crystal & case & method & remark & segregation energy from a substitutional site in bulk Mo (negative if bound) [eV] \\
\hline
F at the Σ3 (112)[1-10] symmetric tilt grain boundary in bcc Mo & substituting for Mo 0.7 Å from the boundary plane, one solute atom per 0.73 nm² & r2SCAN & this method missed its lab check & -0.76 \\